First-principles data

| Compound | Space group | System | Theory | Remark | Result |
|---|---|---|---|---|---|
| Pd5InGe | P4/mmm | - | HSE06 | - | electronic density of states near the Fermi level (within about 0.4 eV) 0.249 states/eV per atom |
| HgPH3 | P21/m | freestanding sheet, 1-layer-thick film | HISS+SOC | - | absorptance of the freestanding film at 589 nm 0.000 %; absorptance of the freestanding film at 193 nm 5.971 % |
| AlB2 | P6/mmm | - | GAM | - | electronic density of states near the Fermi level (within about 0.4 eV) 0.126 states/eV per atom |
| Sn3Pd6Sr3As2P | Fmm2 | - | r²SCAN | - | atomic volume 21.5 Å3/atom |
| In5RhSc | P4/mmm | Nb-on-Sc substitution (NbSc), 1 out of 4 | r²SCAN+SOC | - | electronic density of states near the Fermi level (within about 0.4 eV) 0.363 states/eV per atom |
| GaAgMg2Ba | I4mm | Sr-on-Ba substitution (SrBa), 1 out of 5 | PET-OMat-S (machine-learned potential) | doubtful: it relaxed to a cell whose proportions differ from the given one's by over 8% | energy of substitution -0.06 eV |
| InTi2 | P63/mmc | (11-20) surface, film thickness 9.4 Å | MGGAC | - | electronic density of states near the Fermi level (within about 0.2 eV) 1.271 states/eV per atom |
| AlAg3 | C2/c | (001) surface, film thickness 7.0 Å | HSE06 | - | theoretical energy band gap 0.00 eV |
| SnPd7P2Te2 | I4/mmm | As-on-Te substitution (AsTe), 1 out of 4 | AM05 | doubtful: it includes the strain energy of another functional's geometry | energy of substitution 0.57 eV |
| ordered Cs1.5K0.5S | P-4m2 | - | DD-r²SCANH | - | theoretical width of the largest electronic gap close to EF 3.933 eV; theoretical energy separation between the highest filled and lowest empty states 3.933 eV |
| Zn8Ag3Sr3 | C2/m | - | PBEsol | - | electronic density of states near the Fermi level (within about 0.4 eV) 0.462 states/eV per atom |
| K2NaNbSe4 | I-42m | (100) surface, 15.9 Å film | PBEsol | doubtful: the cells may differ in a second way, such as a distortion that only some of them made, so their differences needn't come from the stated change | ionization energy 5.65 eV |